r2SCAN+rVV10 run on K4Na2O in I4/mmm finished: total magnetic moment per atom = 0.00 μB per atom